First-principles data

| compound | space group | functional | remark | result | measured |
|---|---|---|---|---|---|
| cubic BaO(100) with a high-temperature BaSiO3(001) overlayer | - | r2SCAN+rVV10 | - | separation work 0.442 J m⁻²; shortest film–substrate distance 2.72 Å; interfacial dipole 0.0674 eV | - |
| wurtzite-stannite Cu2CdSiSe4(010) with a hexagonal Hf(10-10) overlayer, fit 4 | - | r2SCAN+rVV10 | - | shortest film–substrate distance 2.49 Å; interfacial dipole -0.705 eV | - |
| P4/nmm NaMgAs(001) on P42/mnm TiO2(100) | - | r2SCAN+rVV10 with HSE06 band edges | - | VBO (NaMgAs − TiO2) 2.84 eV; CBO (NaMgAs − TiO2) 1.22 eV | - |
| orthorhombic SrSi6N8(100)/hexagonal AlN(10-10) | - | r2SCAN+rVV10 with HSE06 band edges | - | VBO (SrSi6N8 − AlN) 1.19 eV; CBO (SrSi6N8 − AlN) -0.0175 eV | - |
| barium cadmium oxide (BaCdO2) | P3121 | r2SCAN | - | ρ 5.97 g cm⁻³; signed distance to the hull of all other phases (positive above) 65 meV per atom; atomisation energy per atom 4.19 eV per atom | - |
| cubic ZnSe(110)/cubic GaAs(110) | - | r2SCAN+rVV10 with HSE06 band edges | - | VBO (ZnSe − GaAs) -1.01 eV; CBO (ZnSe − GaAs) 0.0216 eV | the interface of GaAs with ZnSe: valence band offset 1.05 eV (in size, (110) face, non-polar interface, XPS core levels), conduction band offset 0.113 eV (in size, internal photoemission) |
| emplectite BiCuS2(001)/tetragonal BaTiO3(100) | - | r2SCAN+rVV10 with HSE06 band edges | - | VBO (BiCuS2 − BaTiO3) -0.0396 eV; CBO (BiCuS2 − BaTiO3) -2.12 eV | - |
| Ru(0001)/TiO2-terminated BaTiO3(001) stack | - | r2SCAN+rVV10 | - | interfacial distance 2.02 Å | - |
| face-centered cubic Pt(111) contact on trigonal GaAsO4(0001), fit 2 | - | r2SCAN+rVV10 with HSE06 band edges | this method failed a lab check: a barrier's change between two metals on one substrate | Schottky barrier height for electrons 1.53 eV; Schottky barrier height for holes 3.78 eV | - |
| P42/mnm GeO2(110) on P-4m2 InGaP2(100) [zincblende (110)] | - | r2SCAN+rVV10 | - | separation work 0.755 J m⁻²; shortest film–substrate distance 1.69 Å; interfacial dipole 2.03 eV | - |
| Fm-3m Ar(111) on P63/mmc InGaO3(0001) | - | r2SCAN+rVV10 | - | separation work 0.124 J m⁻²; shortest film–substrate distance 3.40 Å; interfacial dipole -0.210 eV | - |
| Immm Sr2PdO3(001) on Pm-3m SrTiO3(110) | - | r2SCAN+rVV10 | - | separation work 0.713 J m⁻²; shortest film–substrate distance 2.42 Å; interfacial dipole -1.37 eV | - |
| ZrGeO4 (zirconium germanate) | I41/a | PBE0 | - | ΔHf -2.68 eV per atom | - |
| tetragonal InBi(001) with a trigonal HfTe2(0001) overlayer | - | r2SCAN+rVV10 | - | separation work 0.280 J m⁻²; shortest film–substrate distance 3.59 Å; junction contact potential 0.455 eV | - |
| monolayer MoTeS stacked on monolayer ZrNCl | - | HSE06 with r2SCAN's spin-orbit shift | - | calculated band gap of ZrNCl 2.88 eV; calculated band gap of MoTeS 1.49 eV | - |
| cubic BAs(110) with an orthorhombic BiTaO4(110) overlayer | - | r2SCAN+rVV10 | - | separation work 1.92 J m⁻²; shortest film–substrate distance 1.41 Å; interfacial dipole -1.09 eV | - |